{"formula": "tetragonal RhCo₃Si₈", "sg": "#89", "xc": "MS2", "mean density of states in a window of roughly ±0.4 eV centred on E_F [states/eV per atom]": 0.317}
{"formula": "monoclinic Ni₂ZnCa₂", "sg": "#12", "xc": "HISS", "mean density of states in a window of roughly ±0.4 eV centred on E_F [states/eV per atom]": 0.344}
{"formula": "cubic ZnW₂O₄", "sg": "#227", "case": "-2.25% biaxial strain in the (111) plane, other dimensions held", "xc": "DFT-PBEsol", "mean density of states in a window of roughly ±0.4 eV centred on E_F [states/eV per atom]": 0.360, "mean biaxial stress (tension positive) [GPa]": -12.60}
{"formula": "monoclinic IrRuTi₄Si₄", "sg": "#12", "xc": "hybrid DFT (HSE06)", "mean density of states in a window of roughly ±0.4 eV centred on E_F [states/eV per atom]": 0.539, "Hill-averaged shear modulus G_H [GPa]": 101.6, "E_VRH [GPa]": 259.8, "maximum zone-centre phonon frequency ω_max of the modelled cell [cm⁻¹]": 517.2, "alloy formation enthalpy from the Immm parent compounds Ti₂IrSi₂ and Ti₂RuSi₂ [meV atom⁻¹]": 0.855, "Poisson's ratio (Voigt–Reuss–Hill average)": 0.279}
{"formula": "tetragonal Ru₆WNbSi₄", "sg": "#139", "case": "-1% uniaxial strain along [001]", "xc": "DFT-PBEsol", "mean density of states in a window of roughly ±0.4 eV centred on E_F [states/eV per atom]": 0.481, "E_strain [meV atom⁻¹]": 1.229, "uniaxial stress (tension positive) [GPa]": -3.433}
{"formula": "rhombohedral Sn₃Pt₃La₂Ba", "sg": "#155", "xc": "DFT-PBEsol", "mean density of states in a window of roughly ±0.4 eV centred on E_F [states/eV per atom]": 0.618, "maximum zone-centre phonon frequency ω_max of the modelled cell [cm⁻¹]": 187.8}
{"formula": "orthorhombic SnGe₈C₃", "sg": "#25", "xc": "HSEsol", "mean density of states in a window of roughly ±0.4 eV centred on E_F [states/eV per atom]": 0.120}
{"formula": "tetragonal AuNbHf₂", "sg": "#123", "xc": "MS1", "mean density of states in a window of roughly ±0.4 eV centred on E_F [states/eV per atom]": 0.967}